Calculated properties

Compound  Symmetry  System  Functional  Remark  Result
Zr atom inserted into amorphous Ta$_{75}$Si$_{25}$  -  largest interstitial voids as initial sites, relaxed, arithmetic mean over sites  PBEsol on r²SCAN geometries  not checked against measurements; a learned potential made the glass  formation energy in the Zr-rich limit (bulk Zr reference) 1.50 eV
nickel silicide (NiSi$_2$)  Fm$\bar{3}$m  substitutional cadmium on the silicon site  optB86b-vdW on r²SCAN geometries  not checked against measurements  solution energy of Cd relative to bulk Cd and bulk Si 0.66 eV
TaN  P-6m2  interstitial Fe  optB86b-vdW on r²SCAN geometries  not checked against measurements  Fe defect formation energy (reference: elemental bulk Fe) 6.74 eV
hafnium boride (HfB$_2$)  P6/mmm  substitutional potassium on the hafnium site  PBEsol on r²SCAN geometries  not checked against measurements; may not be converged with the cell's size  solution energy of K relative to bulk K and bulk Hf 7.29 eV
a-LaAlO$_3$  -  one Ar atom, guest in the most stable position of one cell, its centre 2.12 Å from the nearest atom of the empty glass, nearest guest–host pair Ar–O at 2.85 Å  PBE0-D3(BJ) on r²SCAN+rVV10 geometries  not checked against measurements; a learned potential made the glass; bonds of the glass change; counted from a lower form of the glass; a structure isn't fully relaxed  incorporation energy relative to the isolated gas species (negative if bound) 0.56 eV
tantalum aluminum carbide (Ta$_2$AlC)  P6$_3$/mmc  zinc interstitial defect  PBEsol on r²SCAN geometries  not checked against measurements  Zn defect formation energy (reference: elemental bulk Zn) 1.38 eV
zirconium boride (ZrB$_2$)  P6/mmm  rhodium interstitial defect  optB86b-vdW on r²SCAN geometries  not checked against measurements; may not be converged with the cell's size; it pushes an atom of B off its site  Rh defect formation energy (reference: elemental bulk Rh) 7.45 eV
tantalum nitride (Ta$_4$N$_5$)  I4/m  F at a vacancy trap on the Ta sublattice, F coordination: 2 Ta + 3 N, incl. E$_f$(V_Ta) vs. elemental Ta, F source: HF, H$_2$ released  RPBE on rescaled r²SCAN geometries  not checked against measurements  solution energy without ZPE correction 4.24 eV; solution energy including r2SCAN zero-point energy 4.21 eV
TiC  Fm-3m  interstitial Re  optB86b-vdW on r²SCAN geometries  not checked against measurements; it pushes an atom of Ti off its site  Re defect formation energy (reference: elemental bulk Re) 8.95 eV
Ni3Al  Pm-3m  S trapped at a vacancy of Ni, S next to 8 Ni and 4 Al, including the vacancy's formation, S taken from H2S with release of H2, removed Ni referred to the pure element  r2SCAN meta-GGA  not checked against measurements; run without spin, though r2SCAN would give the crystal moments  solution energy without ZPE correction 0.55 eV; solution energy E$_{sol}$ including zero-point energy 0.44 eV
PtAl$_2$ intermetallic  Fm$\bar{3}$m  substitutional palladium on the platinum site, Δμ$_i$ ≤ 0 and vacancy E$_f$ ≥ 0 as the only bounds on the rich limits, no limits from other compounds  optB86b-vdW on r²SCAN geometries  not checked against measurements  solution energy of Pd under Pt-rich conditions, relative to bulk Pd 0.83 eV; solution energy of Pd under Al-rich conditions, relative to bulk Pd -1.83 eV
Ga atom inserted into amorphous HfO$_2$  -  charge state 0, ground-state site in each structural model, averaged over models  r²SCAN+rVV10 on r²SCAN geometries  not checked against measurements; a learned potential made the glass; charge or spin leaves the guest in some cells; the glass settled further in some cells  formation energy in the Ga-rich limit (bulk Ga reference) 1.90 eV; solution energy with a gas-phase Ga atom as reference -1.13 eV
V2N  P-31m  interstitial O, most stable site, O taken from O2 gas  r²SCAN+rVV10 on rescaled r²SCAN geometries  not checked against measurements  solution energy without ZPE correction -2.53 eV; solution energy including r2SCAN zero-point energy -2.48 eV
zirconium silicide (ZrSi$_2$)  Cmcm  substitutional scandium on the zirconium site  optB86b-vdW on r²SCAN geometries  not checked against measurements  solution energy of Sc relative to bulk Sc and bulk Zr 0.09 eV
Ni atom inserted into amorphous Al$_3$O$_3$N  -  q = -1, E$_F$ = E$_g$/2 above the VBM, average of the lowest-energy sites of all cells  r2SCAN meta-GGA  not checked against measurements; a learned potential made the glass  formation energy in the Ni-rich limit (bulk Ni reference) 3.81 eV; solution energy with a gas-phase Ni atom as reference -0.79 eV
nickel silicide (Ni$_3$Si)  Pm$\bar{3}$m  substitutional tin on the silicon site  PBEsol on r²SCAN geometries  not checked against measurements  solution energy of Sn relative to bulk Sn and bulk Si 1.70 eV